Computed values

Crystal  Space group  System  Method  Remark  Result
Si–O bond hydrolysis of Si(OH)F2-OH in water  -  3 further explicit waters, in pure water, associative path  LC-ωPBE-D3(BJ)/SMD//B3LYP-D4  this method missed its lab check; the vibrations don't confirm a saddle  relative Gibbs energy of TS1 (Si-O formation, 25 °C, separated reactants taken as zero) 30.7 kJ mol⁻¹; Gibbs free energy of the fourth transition state (Si-O bond cleavage) relative to the separated reactants at 25 °C 30.4 kJ mol⁻¹
hydroxylated α-cristobalite SiO2(101) with 4.9 single silanols per nm²  -  reaction O-Si(OEt)3* → O-SiH(OEt)2* + MeCH=O (β-hydride elimination; following O-H* + Si(OEt)4 → O-Si(OEt)3* + EtOH; the grafted Si is bonded to one O of the surface), 1.63 nm² cell  transition-state theory on HSE06-D3(BJ)//r²SCAN+rVV10  not checked against measurements  log10 of k in 1/s for the activated step at a temperature of 100 °C -30.0; log10 of k in 1/s for the activated step at a temperature of 200 °C -20.9; log10 of k in 1/s for the activated step at a temperature of 300 °C -15.0; log10 of k in 1/s for the activated step at a temperature of 400 °C -10.8
carbon  Fd-3m, no. 227  vacancy paired with the vacancy (VC–VC), charge -1, spin 1/2, about Cs symmetry, nucleus: C with 4 C at 1.54 to 1.55 Å, 2.46 Å from the atom with the most spin, mean of 2 alike  HSE06 hybrid DFT  may be spin-contaminated  ¹³C Fermi contact term a 26.6 MHz; dipolar ¹³C hyperfine coupling constant T (A∥ = a_iso + 2T) 3.41 MHz; spin density integrated over the atom's Voronoi cell 0.026 electrons; spin-up minus spin-down s occupation in the atom's PAW sphere 0.004 electrons; net p-electron spin within the atom's projector augmented-wave sphere 0.016 electrons
zirconium(IV) silicate  I41/amd, no. 141  missing Zr atom paired with F replacing O (VZr–FO), charge 0, spin 1/2, about C1 symmetry, nucleus: O with 1 Si at 1.61 Å and 2 Zr at 2.15 to 2.28 Å, 2.72 Å from the atom with the most spin  r²SCAN on HSE06 geometries  this charge is never the stable one  spin density integrated over the atom's Voronoi cell 0.036 electrons